Computed values

PBE predicts that a neutral fluorine vacancy in Au1 F4 K1 in #140 (24-atom supercell) has a net μ_spin per cell of 1 μB and a maximum site-projected spin moment of 0.368 μB.
PBEsol predicts that the (010) surface of Al4 Ta1 Ti1 in #38 (d_slab = 3.9 Å) has a vacuum work function of 4.25 eV.
In the lab, Gd (P63/mmc) shows a saturation moment per atom of 7.55 μB (magnetization). WC predicts that hcp Gd has a net magnetic moment μ of 7.65 μB/atom.
PBE gives the (010) surface of Al2 Co1 Pt1 in #26 (d_slab = 20.6 Å) a DOS near EF (about ±0.2 eV) of 0.692 states/eV per atom.
PBEsol predicts that Ba1 O3 Ti1 in #6 has a unit cell dimension a of 3.963 angstrom, a cell parameter along the b axis of 3.963 angstrom and a c of 4.061 angstrom.
In experiments on B1 P1 (F-43m), the band gap is 2.1 eV. r2SCAN gives B1 P1 in #160 a calculated widest band gap in the vicinity of the Fermi level of 1.018 eV and a calculated electronic gap between occupied and empty levels of 1.018 eV.
PBEsol gives a (010)-oriented slab of Cd1 Hg2 Te3 (~14 Å thick ({110} of the parent cubic lattice), outermost Te replaced by Se) an E_vac − E_VBM of 5.21 eV.
WC predicts that Au substituting for Pt in FePtNi6 in Fm-3m (1 in 4) (remark: doubtful: it includes the strain energy of another functional's geometry) has an energy of substitution of 0.95 eV.
LDA gives the (11-20) surface of Al1 N2 Sc1 in #156 (d_slab = 5.0 Å) (remark: doubtful: it includes the strain energy of another functional's geometry) a specific surface energy of 1.95 J m-2.
HSE06 predicts that a bismuth dopant on a tellurium site in a sheet of Sb2 Se2 Te1 (substitution level 1/7) (remark: doubtful: the k-points may have missed a band edge, or a crossing of bands) has an E_vac − E_VBM of 5.81 eV.
r2SCAN gives the (001) surface of Mo1 N2 O2 Ti1 in #12 (d_slab = 6.3 Å) an E_vac − E_VBM of 6.54 eV.
LDA predicts that S in P3121 (remark: doubtful: it relaxed to a cell whose proportions differ from the given one's by over 8%) has an average electron effective mass of 1.02 mₑ.
LDA gives TiTaGe2 in Amm2 (remark: without LO-TO splitting) a top zone-centre optical mode of 320 cm⁻¹.
LDA predicts that a sulfur dopant on a tellurium site (site 3 of 3) in tsumoite (BiTe) (substitution level 1/18) (remark: doubtful: it includes the strain energy of another functional's geometry) has an energy of substitution of -0.06 eV.
SevenNet-l3i5 (machine-learned potential) predicts that the (111) surface of L12 AuCu₃ (d_slab = 6.5 Å) has a specific surface energy of 1.09 J m-2.
Measurements on PbTe (cubic, Fm-3m) find an electron affinity of 4.6 eV (298 K). r2SCAN gives the (110) surface of B1 PbTe (d_slab = 11.5 Å) a CBM depth below vacuum of 4.17 eV.
PBE gives an antimony dopant on a silicon site (site 1 of 2) in Ge1 O8 Si3 in #65 (substitution level 1/6) (remark: doubtful) a net μ_spin per cell of 0.378 μB and a maximum site-projected spin moment of 0.168 μB.
r2SCAN0 predicts that Sc2AlGaO6 in R3 has a calculated E_gap of 7.33 eV.
MACE-MPA-0 (machine-learned potential) predicts that the (010) surface of CrSb2 in Pnnm (10.1 Å film) has a specific surface energy of 0.67 J m-2.
r2SCAN predicts that a nanosheet of S1 Se1 W1 in #160 (1-layer) (remark: doubtful) has an E_vac − E_VBM of 5.24 eV.
PBEsol predicts that I substituting for S (next to 3 Sn) in TiSn3S8 in R-3m (12.5% I) has a unit cell dimension a of 7.540 angstrom, a c of 17.39 angstrom, an average distance from the impurity site to the 3 nearest atoms of 3.017 angstrom and a change in cell volume per atom of 7.309 %.
SevenNet-l3i5 (machine-learned potential) gives Ge3 Si1 Sn4 in #8 a ΔHf of 0.05 eV per atom.
PBE+D3(BJ) predicts that a neutral chlorine vacancy (site 3 of 3) in Br1 Cl3 Mg2 in #156 (24-atom supercell) has a net μ_spin per cell of 1.005 μB and a maximum site-projected spin moment of 0.033 μB.
r2SCAN predicts that the (110) surface of C1 Ge1 Si4 in #2 (d_slab = 13.8 Å) has an E_vac − E_VBM of 5.02 eV.